With vdW-DF2, we obtain for the (010) Y$_{3}$FeAg surface in P2$_{1}$/m (5.7 Å thick film) an E$_{vac}$ − E$_{F}$ of 2.43 eV.